Calculations on Y₃CoAl₃Ge₂ (space group P-62m, #189) with DFT-r2SCAN yield a mean Bader atomic volume of yttrium of 15.6 Å³, a mean Bader atomic volume of cobalt of 24.8 Å³, a mean Bader atomic volume of aluminum of 13.7 Å³ and a mean Bader atomic volume of germanium of 29.8 Å³. Calculations on Cs₂Na(NH₂)₃ (space group P4₂/m, #84) with DFT-r2SCAN yield a mean Bader atomic volume of cesium of 38.0 Å³, a mean Bader atomic volume of sodium of 9.4 Å³, a mean Bader atomic volume of nitrogen of 21.6 Å³ and a mean Bader atomic volume of hydrogen of 6.8 Å³. With DFT-r2SCAN, we obtain for MgZr₆Bi (space group Amm2, #38) a mean Bader atomic volume of magnesium of 7.3 Å³, a mean Bader atomic volume of zirconium of 24.0 Å³ and a mean Bader atomic volume of bismuth of 33.9 Å³. With DFT-r2SCAN, we obtain for α-LiUO₂(AsO₄) a mean Bader atomic volume of lithium of 3.4 Å³, a mean Bader atomic volume of uranium of 15.0 Å³, a mean Bader atomic volume of arsenic of 7.8 Å³ and a mean Bader atomic volume of oxygen of 16.5 Å³. Calculations on BaThBr₆ (space group Pmma, #51) with r²SCAN+rVV10 yield a mean Bader atomic volume of barium of 26.3 Å³, a mean Bader atomic volume of thorium of 20.8 Å³ and a mean Bader atomic volume of bromine of 33.5 Å³. With r²SCAN+rVV10, we obtain for C₇H₆AgNO₂ (space group Pna2₁, #33) a mean Bader atomic volume of silver of 21.4 Å³, a mean Bader atomic volume of carbon of 10.1 Å³, a mean Bader atomic volume of oxygen of 14.7 Å³, a mean Bader atomic volume of nitrogen of 12.5 Å³ and a mean Bader atomic volume of hydrogen of 5.4 Å³. With DFT-r2SCAN, we obtain for Cu₃Ag (space group P4/nmm, #129) a mean Bader atomic volume of copper of 11.8 Å³ and a mean Bader atomic volume of silver of 16.3 Å³. Calculations on B19 Ti₂NiCu (space group Pmm2, #25) with DFT-r2SCAN yield a mean Bader atomic volume of titanium of 10.7 Å³, a mean Bader atomic volume of nickel of 17.0 Å³ and a mean Bader atomic volume of copper of 16.4 Å³. With DFT-r2SCAN, we obtain for Mg₈InAl₂ (space group Imm2, #44) a mean Bader atomic volume of magnesium of 9.4 Å³, a mean Bader atomic volume of indium of 54.6 Å³ and a mean Bader atomic volume of aluminum of 54.5 Å³. Calculations on Sr₃Sc₂O₅Cl₂ (space group I4/mmm, #139) with DFT-r2SCAN yield a mean Bader atomic volume of strontium of 17.3 Å³, a mean Bader atomic volume of scandium of 8.4 Å³, a mean Bader atomic volume of oxygen of 14.7 Å³ and a mean Bader atomic volume of chlorine of 28.7 Å³. Calculations on Y₃TiGa₁₂ (space group P4/mmm, #123) with DFT-r2SCAN yield a mean Bader atomic volume of yttrium of 15.0 Å³, a mean Bader atomic volume of titanium of 11.8 Å³ and a mean Bader atomic volume of gallium of 19.5 Å³. With DFT-r2SCAN, we obtain for Nb₆SbTe (space group Pm-3, #200) a mean Bader atomic volume of niobium of 16.7 Å³, a mean Bader atomic volume of antimony of 23.0 Å³ and a mean Bader atomic volume of tellurium of 23.6 Å³. With DFT-r2SCAN, we obtain for Mg₂RhPt₃Si₄ (space group P-4m2, #115) a mean Bader atomic volume of magnesium of 6.3 Å³, a mean Bader atomic volume of rhodium of 19.0 Å³, a mean Bader atomic volume of platinum of 26.8 Å³ and a mean Bader atomic volume of silicon of 12.0 Å³. With DFT-r2SCAN, we obtain for Ni₅AlB₂ (space group Immm, #71) a mean Bader atomic volume of nickel of 11.7 Å³, a mean Bader atomic volume of aluminum of 7.0 Å³ and a mean Bader atomic volume of boron of 7.2 Å³. With DFT-r2SCAN, we obtain for Ni₂MnGa (space group C2/m, #12) a mean Bader atomic volume of nickel of 12.5 Å³, a mean Bader atomic volume of manganese of 10.6 Å³ and a mean Bader atomic volume of gallium of 12.3 Å³. Calculations on HgIn2SnI4 (space group C2/m) with r²SCAN+rVV10 yield a mean Bader atomic volume of mercury of 34.5 Å³, a mean Bader atomic volume of indium of 28.1 Å³, a mean Bader atomic volume of tin of 24.7 Å³ and a mean Bader atomic volume of iodine of 44.2 Å³. Calculations on FeCo₂Rh₉ (space group P4/mmm, #123) with DFT-r2SCAN yield a mean Bader atomic volume of iron of 9.9 Å³, a mean Bader atomic volume of cobalt of 10.1 Å³ and a mean Bader atomic volume of rhodium of 14.5 Å³. Calculations on Sr₂CoO₃Cl (space group P2₁/m, #11) with r²SCAN+U yield a mean Bader atomic volume of strontium of 16.4 Å³, a mean Bader atomic volume of cobalt of 8.2 Å³, a mean Bader atomic volume of oxygen of 13.7 Å³ and a mean Bader atomic volume of chlorine of 27.7 Å³. Calculations on HfRh₃Si₂ (space group C2/m, #12) with DFT-r2SCAN yield a mean Bader atomic volume of hafnium of 13.8 Å³, a mean Bader atomic volume of rhodium of 17.8 Å³ and a mean Bader atomic volume of silicon of 11.2 Å³. With DFT-r2SCAN, we obtain for ZrPdPtZn (space group I-4m2, #119) a mean Bader atomic volume of zirconium of 12.6 Å³, a mean Bader atomic volume of palladium of 17.7 Å³, a mean Bader atomic volume of platinum of 21.4 Å³ and a mean Bader atomic volume of zinc of 12.8 Å³. With r²SCAN+rVV10, we obtain for Ca₃ZnP (space group Pnma, #62) a mean Bader atomic volume of calcium of 16.4 Å³, a mean Bader atomic volume of zinc of 47.1 Å³ and a mean Bader atomic volume of phosphorus of 41.4 Å³. With r²SCAN+rVV10, we obtain for HgSn₂Bi₂ (space group P4/mbm, #127) a mean Bader atomic volume of mercury of 32.3 Å³, a mean Bader atomic volume of tin of 26.4 Å³ and a mean Bader atomic volume of bismuth of 32.0 Å³. Calculations on Cs₂CdNiF₆ (space group Fm-3m, #225) with r²SCAN+U yield a mean Bader atomic volume of cesium of 28.9 Å³, a mean Bader atomic volume of cadmium of 14.0 Å³, a mean Bader atomic volume of nickel of 9.0 Å³ and a mean Bader atomic volume of fluorine of 13.4 Å³. With DFT-r2SCAN, we obtain for ZrZnAl2 (space group P4/mmm) a mean Bader atomic volume of zirconium of 15.9 Å³, a mean Bader atomic volume of zinc of 17.8 Å³ and a mean Bader atomic volume of aluminum of 16.6 Å³.